First-principles data

formula & symmetry & system & functional & remark & result \\
\hline
NbSnSe4 & - & freestanding sheet, in the unit cell of NbSnS4 & GGA-PBE & - & density of electronic states g(E) within roughly 0.2 eV on either side of the Fermi level 0.430 states/eV per atom \\
ordered Sn0.625Ge0.375 & P-43m, No. 215 & +2.4% biaxial strain in (001), no Poisson relaxation & LAK & - & density of electronic states g(E) within roughly 0.2 eV on either side of the Fermi level 0.018 states/eV per atom \\
CsCl-type InY & - & in the unit cell of MgY & rSCAN & - & density of electronic states g(E) within roughly 0.2 eV on either side of the Fermi level 0.530 states/eV per atom; Fermi velocity averaged over the Fermi surface 4.975 10⁵ m/s \\
WGeSi & Cmcm, No. 63 & (010) plane strained biaxially by +2% & r²SCAN & doubtful & density of electronic states g(E) within roughly 0.2 eV on either side of the Fermi level 0.107 states/eV per atom \\
ZrSnSe3Te & - & freestanding sheet, biaxial strain ε∥ = +3% & GGA-PBEsol & - & density of electronic states g(E) within roughly 0.2 eV on either side of the Fermi level 0.188 states/eV per atom; strain energy Es 15.70 meV per atom; average in-plane stress σ2D (+ tensile, − compressive) 1.847 N/m \\
Nb2W5 & C2/m, No. 12 & ε_[100] = +2%, uniaxial & PBE+rVV10L & - & density of electronic states g(E) within roughly 0.2 eV on either side of the Fermi level 0.427 states/eV per atom \\
TaWAl4 & Cmmm, No. 65 & - & RPBE & - & density of electronic states g(E) within roughly 0.2 eV on either side of the Fermi level 0.780 states/eV per atom \\
TiNi & P-6m2, No. 187 & in the unit cell of TiCu & AM05 & - & density of electronic states g(E) within roughly 0.2 eV on either side of the Fermi level 1.626 states/eV per atom; Fermi velocity averaged over the Fermi surface 2.459 10⁵ m/s; highest spin magnetic moment among all atomic sites 0.000 μ_B \\